First-principles data

Within DFT-r2SCAN, SrPd2Ge (space group Pnma) is found to have an avg. Bader charge (Sr) of 1.37 e, an avg. Bader charge (Pd) of -0.62 e and an avg. Bader charge (Ge) of -0.12 e.

Within DFT-r2SCAN, Sr12Ga6Sn (space group Im-3, cubic) is found to have an avg. Bader charge (Sr) of 1.17 e, an avg. Bader charge (Ga) of -1.66 e and an avg. Bader charge (Sn) of -2.66 e.

Within r2SCAN+U, trivanadium heptoxide (V3O7) (space group C2/c, monoclinic) is found to have an avg. Bader charge (V) of 2.30 e and an avg. Bader charge (O) of -0.98 e.

Within DFT-r2SCAN, Ni2Ru3Rh6 (space group P-1) is found to have an avg. Bader charge (Ni) of 0.15 e, an avg. Bader charge (Ru) of 0.13 e and an avg. Bader charge (Rh) of -0.12 e.

Cs4AuSb (space group C2/c) was studied in DFT-r2SCAN, where its avg. Bader charge (Cs) equals 0.67 e, its avg. Bader charge (Au) equals -0.81 e and its avg. Bader charge (Sb) equals -1.87 e.

TlCeNiSe3 (space group P21/m) was studied in r2SCAN+rVV10, where its avg. Bader charge (Tl) equals 0.61 e, its avg. Bader charge (Ce) equals 1.81 e, its avg. Bader charge (Ni) equals 0.47 e and its avg. Bader charge (Se) equals -0.96 e.

Ag2AuAsS4 (space group I-4) was studied in DFT-r2SCAN, where its avg. Bader charge (Ag) equals 0.47 e, its avg. Bader charge (Au) equals 0.23 e, its avg. Bader charge (As) equals 1.11 e and its avg. Bader charge (S) equals -0.57 e.

Within r2SCAN+rVV10, NiIrSe4 (space group C2/m, monoclinic) is found to have an avg. Bader charge (Ni) of 0.49 e, an avg. Bader charge (Ir) of 0.24 e and an avg. Bader charge (Se) of -0.18 e.